DFT results

HfRuRhIn [F-43m]
functional: DFT (r2SCAN)
density of states within about 0.4 eV of the Fermi level: 0.174 states/eV per atom

Mo2Si3C5 [Cm], neutral hydrogen interstitial defect, 30-atom cell, from the pure elements
functional: DFT (r2SCAN)
formation energy: 0.71 eV